tetragonal W2Ni (I4/mcm) / MS-PBEl / atomic volume 13.9 Å3/atom
orthorhombic Cu2In (Cmcm), +0.5% biaxial strain in the (001) plane / CHGNet 0.3.0 (machine-learned potential) (remark: without LO-TO splitting) / maximum zone-center phonon frequency (no LO-TO splitting) 204 cm⁻¹
orthorhombic LaAlSe2 (Pmn2_1) / GGA-PBEsol / harmonic mean of the directional hole effective masses 0.350 m_0 / Hill shear modulus 40.44 GPa / isotropic Young's modulus in the Voigt–Reuss–Hill (VRH) scheme 99.98 GPa / polycrystalline Poisson's ratio ν (Hill average) 0.236 / polycrystalline longitudinal elastic wave velocity v_l 4.513 km/s
monoclinic KMgAuSe2 (P2/c) / GGA-PBEsol / Hill shear modulus 8.37 GPa / isotropic Young's modulus in the Voigt–Reuss–Hill (VRH) scheme 22.31 GPa / polycrystalline Poisson's ratio ν (Hill average) 0.333 / polycrystalline longitudinal elastic wave velocity v_l 2.539 km/s / transverse elastic wave velocity in the polycrystal 1.270 km/s / θ_D from elastic constants 141.8 K
cubic Ca6InGaO2 (Fm-3m) / HSE / density of electronic states g(E) within roughly 0.2 eV on either side of the Fermi level 0.584 states/eV per atom
triclinic ordered Si0.625Ge0.375 (P1) / PET-OMat-S (machine-learned potential) / E_form 0.17 eV atom⁻¹
rhombohedral WSTe (R3m), at 4.5 GPa / rev-vdW-DF2 / atomic volume 19.9 Å3/atom
TiTaWRu3 (P3m1) / PET-MAD-S 1.6 (machine-learned potential) (remark: without LO-TO splitting) / maximum zone-center phonon frequency (no LO-TO splitting) 230 cm⁻¹